We ran r²SCAN on Ca2In (space group P-62m) (remark: doubtful) and found that its N(E) within ~0.2 eV of E$_{F}$ is 0.482 states/eV per atom. We ran OFR2 on FeIr$_{3}$ (space group #194) (remark: not the ground state; doubtful) and found that its N(E) within ~0.2 eV of E$_{F}$ is 1.073 states/eV per atom. When V3Co (space group Pm-3n) is calculated with r²SCAN+rVV10, the N(E) within ~0.2 eV of E$_{F}$ is 0.636 states/eV per atom. When Nb$_{2}$Mg (space group #139) is calculated with GGA-PBEsol, the N(E) within ~0.2 eV of E$_{F}$ is 1.174 states/eV per atom, the mean carrier speed at the Fermi energy is 3.093 10⁵ m/s, the Hill shear modulus is 44.90 GPa, the Young's modulus (Voigt–Reuss–Hill average) is 116.4 GPa, the c$_{11}$ is 177.7 GPa and the c$_{12}$ is 121.2 GPa. When TaIr$_{2}$Co (space group #38) is calculated with HSE, the N(E) within ~0.2 eV of E$_{F}$ is 0.288 states/eV per atom. We ran TASK on TiSnTaS$_{6}$ (space group #146) (+0.8% (0001) biaxial strain) and found that its N(E) within ~0.2 eV of E$_{F}$ is 0.197 states/eV per atom. When Ni$_{4}$Sn (space group #166) is calculated with HSE, the N(E) within ~0.2 eV of E$_{F}$ is 0.362 states/eV per atom, the spin polarisation near the Fermi level is -22.56 % and the maximum local spin moment is 1.183 μ_B. We ran r²SCAN on Cu2CoSn (space group F-43m) and found that its N(E) within ~0.2 eV of E$_{F}$ is 0.664 states/eV per atom and its mean carrier speed at the Fermi energy is 4.860 10⁵ m/s. When Cr$_{3}$Ge (space group #223) (uniaxial [111] strain of +1%) is calculated with LDA, the N(E) within ~0.2 eV of E$_{F}$ is 0.759 states/eV per atom. When Ti$_{2}$Co$_{4}$IrPt (space group #123) is calculated with r²SCAN+rVV10, the N(E) within ~0.2 eV of E$_{F}$ is 0.853 states/eV per atom. We ran GGA-PBEsol on Cr6N (space group P-31m) and found that its N(E) within ~0.2 eV of E$_{F}$ is 1.136 states/eV per atom. We ran GGA-PBEsol on Nb$_{3}$Au (space group #223) (-1.5% (111) biaxial strain) and found that its N(E) within ~0.2 eV of E$_{F}$ is 1.374 states/eV per atom, its strain energy is 4.978 meV/atom and its average of the two in-plane principal stresses (tension taken as positive) is -3.217 GPa.